tetragonal FrRb3Te2 (P-4m2), neutral vacant Rb site (site 3 of 3), relative to the pure elements, supercell of 24 atoms; HSE (remark: doubtful: it includes the strain energy of another functional's geometry); formation energy E_f: 2.86 eV
alpha-CTa2 (P-3m1), neutral vacant C site, supercell of 27 atoms, under tantalum-rich conditions; GGA-PBEsol; formation energy E_f: 1.16 eV
monoclinic Al4As3Ga4N5 (Cm), neutral antisite Ga on the As sublattice (next to 4 Ga), relative to the pure elements, supercell of 32 atoms; WC (remark: doubtful: it includes the strain energy of another functional's geometry); formation energy E_f: 0.67 eV
Mo4S3Se3Te2 (Cm), neutral Mo vacancy (site 1 of 4), 24-atom cell, from the pure elements; DFT-LDA (remark: doubtful: it includes the strain energy of another functional's geometry); formation energy E_f: 5.57 eV
monoclinic La3Pt4Zn4 (C2/m), neutral antisite La on the Pt sublattice (next to 2 Zn), relative to the pure elements, supercell of 33 atoms; GGA-PBEsol; formation energy E_f: 2.95 eV
cubic Ba2O6ScTi (Fm-3m), neutral H interstitial, relative to the pure elements, supercell of 30 atoms; GGA-PBEsol (remark: doubtful); formation energy E_f: -1.71 eV
Sc5Rh2Au (Fmmm), neutral Sc-on-Rh antisite, 32-atom cell, from the pure elements; r2SCAN+SOC (remark: doubtful: it includes the strain energy of another functional's geometry); formation energy E_f: 3.67 eV
monoclinic CoMnP6 (C2/m), neutral P self-interstitial, relative to the pure elements, supercell of 32 atoms; r²SCAN; formation energy E_f: 0.91 eV